| Crystal | Symmetry | System | Theory | Remark | Result |
|---|---|---|---|---|---|
| 1T-hafnium diselenide | - | (0001) plane strained biaxially by +3%, remaining dimensions unchanged | PET-OMat-S+D3(BJ) (machine-learned potential) | - | E_strain 19.24 meV per atom; mean in-plane stress σ_∥ (positive = tensile) 3.968 GPa |
| potassium thallium aluminum hydride (KTlAl2H8) | #65 | - | RPBE | doubtful | hole effective mass m_h* harmonically averaged over directions 0.711 m0 |
| Ge2Sb2Se5 | #8 | +1.6% equibiaxial strain in (010) | r2SCAN | - | lattice parameter a 12.91 angstrom; lattice constant b 5.698 angstrom; length of lattice vector c 9.118 angstrom; ρ 5.261 g/cm3; average nearest-neighbor distance 2.621 angstrom; minimum distance from Ge to its nearest neighbors 2.515 angstrom |
| TaLi2 intermetallic | #65 | - | MACE-MPA-0 (machine-learned potential) | - | cell volume per atom 17.2 Å3/atom |
| gold copper mercury silicide (AuCuHg2Si2) | #22 | - | MACE-MPA-0 (machine-learned potential) | without LO-TO splitting | ω_max(Γ) 202 cm⁻¹ |
| calcium zirconium titanium oxide (Ca2ZrTiO6) | #123 | - | PBEsol | without LO-TO splitting | ω_max(Γ) 859 cm⁻¹ |
| neodymium chromite | #221 | - | SCAN | doubtful: it includes the strain energy of another functional's geometry | E_form -3.07 eV atom⁻¹ |
| LiLaSn2O6 | P4/mmm | - | PBE | - | cell volume per atom 13.5 Å3/atom |
| barium calcium niobium oxide (BaCaNb2O6) | #123 | - | PBE | - | DOS at the Fermi level 0.270 states/eV per atom |
| Heusler MnNi2In | - | using the MnCu2In cell parameters | MACE-MPA-0 (machine-learned potential) | - | Hill shear modulus 31.50 GPa; Hill-averaged Young's modulus 84.52 GPa; C11 102.8 GPa; C12 81.97 GPa; C44 63.27 GPa; Poisson's ratio (Hill) 0.342 |
| LiO4I | #88 | - | revPBE | - | calculated bandgap energy 2.22 eV |
| CdZnGa4O8 | F-43m | -1.2% uniaxial strain along [110] | GFN1-xTB (tight binding) | - | E_strain 0.498 meV per atom; uniaxial stress (+ tensile, − compressive) -1.124 GPa |